Calculated properties

Task: estimate the r²SCAN on r²SCAN+rVV10 geometries result for a surface Ir atom (bonded to O and 9 Ir, and to Si of the adsorbate; 1.1 Å below the adsorbate-free surface's top heavy atom; one of 2 alike) beside reacted trisilylamine (split into H4NSi3 (on Ir and O) and 5 × H (on Ir)) on Ir(111) with a quarter monolayer of O adsorbed at fcc hollows in a (2×2) pattern (coverage 0.98 per nm²) (remark: other products may be lower).
Answer: Bader charge of Ir (ground state) -0.18 e and Bader charge of Ir (with the core hole, counting its charge) -0.30 e